Calculated properties

Calculations on the (10-10) surface plane of RhGe4 (space group P3121, No. 152) (film 14.3 angstroms in thickness) with HISS yield an electronic density of states near the Fermi level (within about 0.2 eV) of 0.229 states/eV per atom.